DFT-r2SCAN predicts that CoCrFe<sub>4</sub> (P4/mmm, no. 123) has a net magnetization of 1.91 T and an electron spin polarisation at ε<sub>F</sub> of 6 %.
r²SCAN+rVV10 gives Mn<sub>3</sub>Se<sub>4</sub>Te<sub>2</sub> (P3m1, no. 156) a net magnetization of 0.53 T and an electron spin polarisation at ε<sub>F</sub> of 67 %.
DFT-r2SCAN gives Al<sub>2</sub>La<sub>6</sub>Sn (Immm, no. 71) a net magnetization of 0.028 T and an electron spin polarisation at ε<sub>F</sub> of 17 %.
DFT-r2SCAN predicts that RhSe<sub>5</sub>Y<sub>6</sub> (C2/m, no. 12) has a net magnetization of 0.022 T and an electron spin polarisation at ε<sub>F</sub> of -35 %.
r²SCAN+rVV10 predicts that LaSbSc (P4/nmm, no. 129) has a net magnetization of 0.13 T and an electron spin polarisation at ε<sub>F</sub> of 58 %.
DFT-r2SCAN predicts that Rb3Ca(AsO4)2 (C2/m) has a net magnetization of 0.049 T.
DFT-r2SCAN gives B<sub>7</sub>Co<sub>4</sub>Nb<sub>3</sub> (Cmcm, no. 63) a net magnetization of 0.12 T and an electron spin polarisation at ε<sub>F</sub> of -6 %.
r²SCAN+rVV10 predicts that CeNp<sub>3</sub>S<sub>8</sub>Tl<sub>3</sub> (R-3m, no. 166) has a net magnetization of 0.33 T and an electron spin polarisation at ε<sub>F</sub> of 100 %.
r²SCAN+U gives CrIn<sub>2</sub>O<sub>6</sub>Zn (P1, no. 1) a net magnetization of 0.21 T.
DFT-r2SCAN gives Au<sub>3</sub>Pd<sub>12</sub>Pt (P4/mmm, no. 123) a net magnetization of 0.21 T and an electron spin polarisation at ε<sub>F</sub> of -56 %.
DFT-r2SCAN predicts that NaRhF6 (C2/m) has a net magnetization of 0.19 T.
DFT-r2SCAN predicts that NiMn2S4 (C2/m) has a net magnetization of 0.61 T and an electron spin polarisation at ε<sub>F</sub> of 100 %.
DFT-r2SCAN predicts that CuNi<sub>2</sub>Pt<sub>3</sub> (P4/mmm, no. 123) has a net magnetization of 0.43 T and an electron spin polarisation at ε<sub>F</sub> of -57 %.
r²SCAN+U gives MgO<sub>5</sub>SiV (Cc, no. 9) a net magnetization of 0.14 T.
DFT-r2SCAN predicts that Ga<sub>2</sub>TiV<sub>5</sub> (P-4m2, no. 115) has a net magnetization of 0.15 T and an electron spin polarisation at ε<sub>F</sub> of -13 %.
r²SCAN+rVV10 predicts that Ce₃BiTe₂ (No. 164) has a net magnetization of 0.059 T and an electron spin polarisation at ε<sub>F</sub> of -10 %.